Computed values

MACE-MPA-0 (machine-learned potential) predicts that Ga3AlO6 in R3 has a Hill-averaged shear modulus G_H of 100.4 GPa, a VRH Young's modulus of 259.9 GPa, an elastic modulus C11 of 381.4 GPa, an elastic modulus C12 of 166.1 GPa, an elastic modulus C13 of 119.6 GPa and an elastic modulus C33 of 334.9 GPa.